DFT results

r²SCAN run on Cu_Si at the (114)[1-10] symmetric tilt grain boundary in C11b WSi₂, solute on the Si site 0.7 Å away from the interface plane, boundary area of 0.82 nm² per solute atom (remark: not checked against measurements) finished: ΔE_seg from a substitutional site in bulk WSi₂ (negative = attractive) = -0.53 eV